DFT results

[LAK on r2SCAN geometries] amorphous In-Ga-Zn-O (In:Ga:Zn = 5:1:6), Zn atom (bonded to 4 O at 2.00 to 2.07 Å), defect-free, melt-quenched sample 5 (remark: such values missed their lab check; a learned potential made the glass): quadrupole coupling C_Q of ⁶⁷Zn = 32.5 MHz
[r²SCAN] In-Zn-O in the amorphous phase (In:Zn at. ratio 2:1), Zn atom (bonded to 3 O; to 4 O without the defect; 3.73 Å from the defect) at interstitial H (charge -1; as a hydroxyl; nearest metals In at 2.4 Å, In at 2.7 Å, In at 2.7 Å, In at 2.8 Å and Zn at 2.8 Å) (remark: such values missed their lab check; a learned potential made the glass; the structure isn't a minimum in HSE06; it may ionize in a larger cell; metals trap two of the electrons, and in HSE06 such forms are almost never as stable as charge +1): quadrupole coupling C_Q of ⁶⁷Zn = 13.1 MHz, field-gradient asymmetry η = 0.86
[HSE06 on r2SCAN geometries] amorphous In-Ga-Zn-O (In:Ga:Zn = 5:1:3), Zn atom (bonded to 4 O; 3.15 Å from the defect) at an O vacancy holding one H (charge -1; as H on metal; the missing O was bonded to 4 In; nearest metals In at 1.7 Å, In at 1.8 Å, In at 2.2 Å, In at 2.4 Å and Zn at 3.2 Å) (remark: such values missed their lab check; a learned potential made the glass; it may ionize in a larger cell; metals trap two of the electrons, and in HSE06 such forms are almost never as stable as charge +1): quadrupole coupling C_Q of ⁶⁷Zn = 16.2 MHz
[r2SCAN with semicore states] amorphous In-Ga-Zn-O (In:Ga:Zn = 1:3:2), Zn atom (bonded to 4 O at 1.94 to 2.10 Å), defect-free, melt-quenched sample 6 (remark: such values missed their lab check; a learned potential made the glass): quadrupole coupling C_Q of ⁶⁷Zn = 37.5 MHz
[r²SCAN] amorphous In-Zn oxide (In:Zn = 1:2), Zn atom (bonded to 5 O; to 4 O without the defect; 2.47 Å from the defect) at interstitial H (charge -1; as a hydroxyl; nearest metals Zn at 2.5 Å, Zn at 2.5 Å, In at 2.7 Å, In at 2.9 Å and Zn at 3.0 Å) (remark: such values missed their lab check; a learned potential made the glass; it may ionize in a larger cell; metals trap two of the electrons, and in HSE06 such forms are almost never as stable as charge +1; includes a lasting rearrangement of the glass; the sign means little, as η is near 1): quadrupole coupling C_Q of ⁶⁷Zn = 9.2 MHz, field-gradient asymmetry η = 0.99
[LAK on r2SCAN geometries] amorphous In-Ga-Zn-O (In:Ga:Zn = 2:1:3), Zn atom (bonded to 5 O; to 4 O without the defect; 2.71 Å from the defect) at interstitial H (charge +1; as a hydroxyl; nearest metals In at 2.4 Å, Zn at 2.4 Å, Zn at 2.5 Å, Zn at 2.6 Å and Zn at 2.7 Å) (remark: such values missed their lab check; a learned potential made the glass): quadrupole coupling C_Q of ⁶⁷Zn = -25.8 MHz
[HSE06 on r2SCAN geometries] In-Zn-O in the amorphous phase (In:Zn at. ratio 5:1), Zn atom (bonded to 5 O; to 4 O without the defect; 2.25 Å from the defect) at an O vacancy (charge +2; the missing O was bonded to 2 In and 1 Zn; nearest metals Zn at 2.3 Å, In at 2.3 Å, In at 2.5 Å, Zn at 3.0 Å and Zn at 3.1 Å) (remark: such values missed their lab check; a learned potential made the glass): quadrupole coupling C_Q of ⁶⁷Zn = 27.7 MHz
[r²SCAN] amorphous Ga-Zn oxide (Ga:Zn = 1:1), Zn atom (bonded to 4 O; 3.80 Å from the defect) at an O vacancy (charge +2; the missing O was bonded to 3 Ga; nearest metals Ga at 1.8 Å, Ga at 1.8 Å, Ga at 2.3 Å, Zn at 3.3 Å and Zn at 3.4 Å) (remark: such values missed their lab check; a learned potential made the glass; includes a lasting rearrangement of the glass): quadrupole coupling C_Q of ⁶⁷Zn = 12.4 MHz, field-gradient asymmetry η = 0.71
[HSE06 on r2SCAN geometries] amorphous In-Ga-Zn-O (In:Ga:Zn = 1:1:4), Zn atom (bonded to 4 O; 3.71 Å from the defect) at an O vacancy (charge 0; the missing O was bonded to 4 Zn; nearest metals Zn at 1.6 Å, Zn at 1.7 Å, Zn at 1.8 Å, Zn at 1.8 Å and Ga at 3.5 Å) (remark: such values missed their lab check; a learned potential made the glass): quadrupole coupling C_Q of ⁶⁷Zn = -19.9 MHz
[r²SCAN] In-Zn-O in the amorphous phase (In:Zn at. ratio 1:1), Zn atom (bonded to 4 O; 3.45 Å from the defect) at interstitial H (charge +1; as a hydroxyl; nearest metals In at 2.6 Å, In at 2.7 Å, In at 2.7 Å, In at 2.8 Å and In at 2.9 Å) (remark: such values missed their lab check; a learned potential made the glass): quadrupole coupling C_Q of ⁶⁷Zn = 17.7 MHz, field-gradient asymmetry η = 0.82
[r²SCAN] Ga-Zn-O in the amorphous phase (Ga:Zn at. ratio 1:5), Zn atom (bonded to 4 O; 3.24 Å from the defect) at an O vacancy (charge +2; the missing O was bonded to 1 Ga and 2 Zn; nearest metals Ga at 2.4 Å, Zn at 2.7 Å, Zn at 2.7 Å, Zn at 2.7 Å and Zn at 2.8 Å) (remark: such values missed their lab check; a learned potential made the glass): quadrupole coupling C_Q of ⁶⁷Zn = -9.6 MHz, field-gradient asymmetry η = 0.67
[LAK on r2SCAN geometries] amorphous In-Ga-Zn-O (In:Ga:Zn = 1:3:6), Zn atom (bonded to 4 O at 1.93 to 2.04 Å), defect-free, melt-quenched sample 6 (remark: such values missed their lab check; a learned potential made the glass): quadrupole coupling C_Q of ⁶⁷Zn = 17.8 MHz
[r²SCAN] a-InGaZnO₄, Zn atom (bonded to 4 O; 3.81 Å from the defect) at an O vacancy holding one H (charge -1; as H on metal; the missing O was bonded to 2 Ga and 1 Zn; nearest metals Ga at 1.4 Å, Zn at 1.9 Å, Ga at 2.3 Å, Ga at 3.0 Å and Zn at 3.4 Å) (remark: such values missed their lab check; a learned potential made the glass; it may ionize in a larger cell; metals trap two of the electrons, and in HSE06 such forms are almost never as stable as charge +1): quadrupole coupling C_Q of ⁶⁷Zn = 27.5 MHz, field-gradient asymmetry η = 0.17
[HSE06 on r2SCAN geometries] amorphous In-Ga-Zn-O (In:Ga:Zn = 2:1:2), Zn atom (bonded to 4 O; 3.62 Å from the defect) at two interstitial H from a split H2 (charge 0; as one H on metal and a hydroxyl; the metals nearest to either H are Zn at 1.6 Å, In at 2.7 Å, In at 2.8 Å, Zn at 2.8 Å and In at 3.1 Å) (remark: such values missed their lab check; a learned potential made the glass): quadrupole coupling C_Q of ⁶⁷Zn = -21.1 MHz
[LAK on r2SCAN geometries] In-Zn-O in the amorphous phase (In:Zn at. ratio 1:5), Zn atom (bonded to 5 O; 3.89 Å from the defect) at an O vacancy holding one H (charge +1; as H on metal; the missing O was bonded to 4 Zn; nearest metals Zn at 1.9 Å, Zn at 2.0 Å, Zn at 2.2 Å, Zn at 2.3 Å and Zn at 2.7 Å) (remark: such values missed their lab check; a learned potential made the glass): quadrupole coupling C_Q of ⁶⁷Zn = 10.2 MHz
[HSE06 on r2SCAN geometries] amorphous Ga-Zn oxide (Ga:Zn = 1:2), Zn atom (bonded to 3 O and 1 H; to 4 O without the defect; 1.76 Å from the defect) at an O vacancy with one H 3.9 Å away (charge -1; as H on metal; the missing O was bonded to 1 Ga and 3 Zn; the metals nearest to the vacant site are Zn at 1.5 Å, Zn at 1.6 Å, Zn at 1.8 Å, Zn at 2.0 Å and Zn at 3.3 Å) (remark: such values missed their lab check; a learned potential made the glass; metals trap two of the electrons, and in HSE06 such forms are almost never as stable as charge +1): quadrupole coupling C_Q of ⁶⁷Zn = -25.1 MHz